Calculated properties

La2Au7Al3 (P2/m) | DFT-r2SCAN | La 5d partial density of states at the Fermi level per eV per La atom 0.84 | La 4f partial density of states at the Fermi level per eV per La atom 0.11 | Au 5d partial density of states at the Fermi level per eV per Au atom 0.096 | Al 3p partial density of states at the Fermi level per eV per Al atom 0.46
YSc2ZrAs4 (P2/m) | DFT-r2SCAN | Y 4d partial density of states at the Fermi level per eV per Y atom 0.23 | Sc 3d partial density of states at the Fermi level per eV per Sc atom 0.29 | Zr 4d partial density of states at the Fermi level per eV per Zr atom 0.62 | As 4s partial density of states at the Fermi level per eV per As atom 0.003 | As 4p partial density of states at the Fermi level per eV per As atom 0.080
MgAg2Ga8 (C2/m) | DFT-r2SCAN | Ag 4d partial density of states at the Fermi level per eV per Ag atom 0.049 | Ga 4s partial density of states at the Fermi level per eV per Ga atom 0.074 | Ga 4p partial density of states at the Fermi level per eV per Ga atom 0.31
Y2GeTe (R3m) | r2SCAN+rVV10 | Y 4d partial density of states at the Fermi level per eV per Y atom 0.083 | Ge 4s partial density of states at the Fermi level per eV per Ge atom 0.001 | Ge 4p partial density of states at the Fermi level per eV per Ge atom 0.056 | Te 5s partial density of states at the Fermi level per eV per Te atom 0.00 | Te 5p partial density of states at the Fermi level per eV per Te atom 0.048